DFT results

r2SCAN meta-GGA run on Cu2ZnGeTe4 (space group I-4, #82), -1.6% biaxial strain parallel to (001) finished: relative change in the (001) interplanar spacing = 1.768 %
DFT (PBEsol) run on Fe3Co3Zn2C2 (space group P4mm, #99), -2% biaxial strain parallel to (001) finished: relative change in the (001) interplanar spacing = 1.045 %
DFT (PBE) run on La2Co2AlAs (space group P4mm, #99), +0.5% biaxial strain parallel to (001) finished: relative change in the (001) interplanar spacing = -0.556 %
DFT (PBEsol) run on Pb2HfTiO6 (space group P4mm, #99), -2% biaxial strain parallel to (001) finished: relative change in the (001) interplanar spacing = 3.561 %
DFT (PBE) run on Ag6InSn (space group P4/mmm, #123), +1.5% biaxial strain parallel to (001) finished: relative change in the (001) interplanar spacing = -2.525 %
r2SCAN meta-GGA run on kesterite Cu2ZnSnSe4, -1.5% biaxial strain parallel to (001) finished: relative change in the (001) interplanar spacing = 1.838 %
DFT (PBEsol) run on LiCuIn2Te4 (space group I-4, #82), +1% biaxial strain parallel to (001) finished: relative change in the (001) interplanar spacing = -1.173 %
DFT (PBEsol) run on HfZr2GeO8 (space group I-4, #82), -0.5% biaxial strain parallel to (001) finished: relative change in the (001) interplanar spacing = 0.347 %
DFT (PBEsol) run on Pb2Hg3S5 (space group I-4m2, #119), -1% biaxial strain parallel to (001) finished: relative change in the (001) interplanar spacing = 1.461 %
DFT (PBEsol) run on PX-phase PbTiO3, +1% biaxial strain parallel to (001) finished: relative change in the (001) interplanar spacing = -0.493 %
DFT (PBEsol) run on RuCo2Ni2Si10 (space group I4mm, #107), -0.75% biaxial strain parallel to (001) finished: relative change in the (001) interplanar spacing = 0.981 %
DFT (PBEsol) run on Pb3ZrTi2O9 (space group Pm), +1.5% biaxial strain in the (001) plane finished: relative change in the (001) interplanar spacing = -1.159 %
DFT (PBE) run on CuO (space group P4_2/mmc, #131), +3% biaxial strain parallel to (001) finished: relative change in the (001) interplanar spacing = -2.083 %
r2SCAN meta-GGA run on Sr2HfTiO6 (space group Amm2), +1.5% biaxial strain in the (001) plane finished: relative change in the (001) interplanar spacing = -1.061 %
DFT (PBEsol) run on ZrTa7C8 (space group I4/mmm, #139), +1.2% biaxial strain parallel to (001) finished: relative change in the (001) interplanar spacing = -0.386 %
DFT (PBEsol) run on InNaO (space group P4/mmm, #123), -1.2% biaxial strain parallel to (001) finished: relative change in the (001) interplanar spacing = 0.233 %